Computed values

[r2SCAN+D3(BJ)-ATM] Rh1 Ti1 Zn1 (P-3m1, No. 164), Hf-for-Ti substitution (HfTi), 1 in 12: density of states within about 0.4 eV of the Fermi level = 0.517 states/eV per atom
[SevenNet-0 (machine-learned potential)] Br6 K1 V2 (P-31m, No. 162): volume = 33 Å³/atom
[HSE06] C1 Mo3 N5 Nb3 (P3m1, No. 156), B-for-C substitution (BC), 1 in 4: substitution energy = 0.0 eV
[PBEsol] As3 B1 Ga2 (I-4m2, No. 119), (1 0 0) slab, 7.5 Å film: computed band gap = 0.0 eV
[r2SCAN+SOC] Ir2 Si2 Sr1 (I4/mmm, No. 139), neutral N interstitial (Nᵢ), 25-atom cell, from the pure elements: formation energy = -1.7 eV
[LDA] B19′ NiTi, (1 0 0) slab, 11.3 Å film: density of states within about 0.2 eV of the Fermi level = 0.980 states/eV per atom
[HSE06] Al3 Nb1 Ru6 Ti2 (P-3m1, No. 164): density of states within about 0.4 eV of the Fermi level = 0.546 states/eV per atom
[MVS] Ti1 V3 (Cmcm, No. 63): density of states within about 0.2 eV of the Fermi level = 1.476 states/eV per atom
[r2SCAN] Ru2Rh2Co3 (Cm): density of states within about 0.4 eV of the Fermi level = 1.039 states/eV per atom, spin polarisation near the Fermi level = -33.25 %, largest spin moment on one atom = 2.068 μB
[HSE06] 1T-chromium ditelluride, 2D sheet, 1 layer (remark: doubtful: this k-mesh is coarse for a metal): work function = 5.8 eV
[rev-vdW-DF2] Hf6In2N (P-3m1), (10-10) surface, 10.8 Å film: work function = 4.4 eV
[HSE06] B1 Ir4 Mg2 Sc2 (I4/mmm, No. 139), (1 0 1) slab, 4.7 Å film: work function = 4.3 eV
[r2SCAN] Fe1 S1 Se1 (P2₁/c, No. 14), (0 1 0) slab, 8.3 Å film: electron affinity = 4.9 eV
[r2SCAN+SOC] Hf3 Mo1 Ru2 (P4/mmm, No. 123), (1 1 0) slab, 9.1 Å film: computed band gap = 0.0 eV
[r2SCAN+rVV10] CuGeO3, sheet: electron affinity = 5.7 eV
[HSE12] K1 Na1 O5 Sm1 Ta1 (P4/nmm, No. 129): largest spin moment on one atom = 4.998 μB
[LDA+U+SOC] plutonium trichloride (P6₃/m, No. 176), (0001) slab, 10.4 Å film: ionization potential = 7.0 eV
[r2SCAN] I1 La1 Tl1, neutral I-on-Tl antisite (ITl) in a sheet, 24-atom cell, from the pure elements (remark: doubtful): formation energy = 0.7 eV
[HSE06] Pb4S3Se (P2/m), neutral S vacancy (site 2 of 3), 32-atom cell: computed widest gap near the Fermi level = 0.286 eV, computed gap between filled and empty levels = 0.286 eV
[HSE06+D3(BJ)] S3 Se3 Sn2 Zr1 (P3m1, No. 156): computed widest gap near the Fermi level = 1.120 eV, computed gap between filled and empty levels = 1.120 eV
[r2SCAN+D3(BJ)-ATM] CaAg2SnS4 (I-42m), (100) surface, 9.2 Å film: electron affinity = 3.9 eV
[AM05] La1 Rh2 Ti2 (I4/mmm, No. 139), (1 0 0) slab, 6.4 Å film: density of states within about 0.2 eV of the Fermi level = 1.423 states/eV per atom
[PBEsol] Al12 Ru1 (Im-3, No. 204), (0 0 1) slab, 11.2 Å film: surface energy = 1.3 J/m2
[HSE06] Ru1 Ti1 V2 (F-43m, No. 216), neutral vanadium-on-Ru antisite, 32-atom cell: density of states within about 0.4 eV of the Fermi level = 0.944 states/eV per atom
[PBEsol] Pd2AuSi4 (R-3m), Al substituting for Si (7-fold site), 1 in 28: density of states within about 0.4 eV of the Fermi level = 0.314 states/eV per atom
[SOGGA] Ag1 Au2 (I4₁/amd, No. 141), neutral Ag interstitial (Agᵢ), 24-atom cell, Ag-rich (remark: doubtful: it includes the strain energy of another functional's geometry): formation energy = 3.1 eV
[PBEsol] hafnia (Pca2₁, No. 29), Mg-for-Hf substitution (MgHf), 1 in 8: computed widest gap near the Fermi level = 4.168 eV, computed gap between filled and empty levels = 0.000 eV [measured: undoped HfO2 (phase not stated): band gap 5.68 eV (approximate value)]
[r2SCAN] Au1 Ca6 Pt5 (Immm, No. 71), (0 0 1) slab, 7.3 Å film (remark: doubtful): density of states within about 0.2 eV of the Fermi level = 0.259 states/eV per atom
[r2SCAN] C1 Nb1 Sn1 V1 (P-6m2, No. 187): lattice constant a = 3.173 Å, lattice constant c = 13.43 Å
[r2SCAN] Ru2 Ta3 W1 (P4/mmm, No. 123), (1 0 1) slab, 6.0 Å film: mean distance to the nearest neighbour = 2.589 Å, distance between the film's outermost nuclei = 4.630 Å, shortest distance between two atoms = 2.531 Å
[r2SCAN] Ca1 Hg1 I2 (R-3m, No. 166), (11-20) slab, 6.6 Å film: ionization potential = 5.8 eV
[HSE06] Al5 Ca1 Ni1 Pd1 (Imm2, No. 44), (1 0 0) slab, 9.8 Å film (remark: doubtful: it includes the strain energy of another functional's geometry): surface energy = 1.4 J/m2